Calculated properties

Crystal; Space group; Case; Theory; Remark; Magnetic moment per atom [μB/atom]; measured
L10 NiFe; P4/mmm; -; DFT-LDA; not the ground state; 0.00; Fe0.5Ni0.5 (alloy, Fm-3m): saturation moment per atom 1.56 μB (single crystal, 300 K, disordered, volume magnetization)
ZrAlFe3Co; R3m; -; r2SCAN meta-GGA; "not the ground state; doubtful"; 0.00; -
Mn3Co4Al; Cmmm; ordered Cmmm structure with 42% unlike-atom pairs; GGA-PBEsol; -; 1.50; -
C15 ScCo2; -; -; HSE06 hybrid DFT; -; 0.65; -
Fe7Co3PdNi3; P4mm; [001]–[100] shear strain: +3.6%; r2SCAN meta-GGA; -; 1.97; -
Co; Pm-3n; -; GGA-PBEsol; -; 1.66; Co (phase not stated): saturation moment per atom 1.72 μB (saturation, low temperature)
FeCoPtAu5; Pmm2; -; MS-PBEl; -; 0.67; -
Fe2Ir4Ni3; C2/m; -; MGGAC; not the ground state; 0.88; -
TiFe3Tl2; P4/mmm; -; GGA-PBEsol; -; 0.98; -
FeCoPt5; R3m; -; r2SCAN meta-GGA; -; 0.97; -
β-O; R-3m; at 1.5 GPa; r²SCAN+D3(BJ); -; 1.00; -
Mn4C; Pm-3m; -; GGA-PBEsol; doubtful; 0.03; -
HfVSe3Te; Pm; spins ferromagnetic; HSE06+D3(BJ); -; 0.24; -
SrCoPdO6; P312; -; r2SCAN meta-GGA; -; 0.33; -
Ru6CoAg; Pm-3; -; GGA-PBEsol; doubtful; 0.16; -
Rb3OsS4; I4/mmm; -; r2SCAN meta-GGA; -; 0.14; -